compound & symmetry & case & functional & remark & specific surface energy [J/m^2] \\
\hline
Rb2DyP5O15 & Cc, monoclinic & (010)-oriented surface & r²SCAN & - & 0.72 \\
LaNb3O9 (lanthanum niobium oxide) & C2/m, monoclinic & (110)-oriented surface & r2SCAN+rVV10 & - & 1.26 \\
AuIn3O6 (gold indium oxide) & P-1, triclinic & (110)-oriented surface & r²SCAN & - & 0.78 \\
CaAgSb (calcium silver antimonide) & Pnma, orthorhombic & (100)-oriented surface & r²SCAN & - & 0.74 \\
In3AsP2 & Cc, monoclinic & (010)-oriented surface & r2SCAN+rVV10 & - & 0.76 \\
AlTa4Te8 (aluminum tantalum telluride) & F-43m, cubic & (311)-oriented surface & r²SCAN & - & 0.38 \\
Pt3Si2 (platinum silicide) & Cmcm, orthorhombic & (110)-oriented surface & r²SCAN & - & 1.22 \\
intermetallic Zr3Os & I-42m, tetragonal & (100)-oriented surface & r²SCAN & - & 1.83 \\
dicobalt boride & I4/mcm, tetragonal & (001)-oriented surface & r²SCAN & - & 2.79 \\
NaAlSi2N4 & I-4, tetragonal & (100)-oriented surface & r²SCAN & - & 2.34 \\
intermetallic FeCo6Al5 & Cmmm, orthorhombic & (112)-oriented surface & r²SCAN & - & 2.62 \\
ZnMoO2 & C2/m & (101) surface & r²SCAN & - & 0.69 \\
VFe3Si2 & C2/m & (010) surface & r²SCAN & - & 2.28 \\
Sr2Mg(BO3)2 & C2/m, monoclinic & (11-2)-oriented surface & r2SCAN+rVV10 & - & 0.91 \\
Zr3SnO8 (zirconium tin oxide) & P2, monoclinic & (111)-oriented surface & r²SCAN & - & 1.39 \\
lithium hydroxide & P4/nmm, tetragonal & (001)-oriented surface & r2SCAN+rVV10 & - & 0.17 \\
boron monosulfide & R3m, rhombohedral & (11-20)-oriented surface & r2SCAN+rVV10 & - & 1.41 \\
ordered CdTe0.25Se0.75 & I-42m, tetragonal & (110)-oriented surface & r2SCAN+rVV10 & - & 0.44 \\
LiGe3SbTe5 & R3m & (0001) surface & r²SCAN & may be polar & 0.36 \\
GdAgTe2 (gadolinium silver telluride) & P-421m, tetragonal & (001)-oriented surface & r²SCAN & - & 0.37 \\
ReNi2 & Immm & (015) surface, no spin & r²SCAN & - & 2.83 \\
Hf5ZrN5 (hafnium zirconium nitride) & C2/m, monoclinic & (010)-oriented surface & r²SCAN & - & 1.68 \\
barium metavanadate & C222, orthorhombic & (011)-oriented surface & r²SCAN & may be polar & 0.58 \\
Co4Be3B & P4/mmm & (104) surface & PBEsol & - & 2.97 \\